AlIrRuTa [Pmmm] (in the TaRuIrCo lattice) was studied in DFT (r2SCAN), where its average distance from each atom to its closest neighbor equals 2.677 Å and its average of the 12 shortest interatomic distances from the Al site equals 2.693 Å. Li2N9Na [C2/m] was studied in DFT (r2SCAN), where its average electron effective mass equals 1.34 m0.